Computed values

We ran DFT (r2SCAN) on Ti₃GaN (1 0 0) (space group P4/mbm) (8.5 Å film) and found that its specific surface energy is 2.25 J m-2.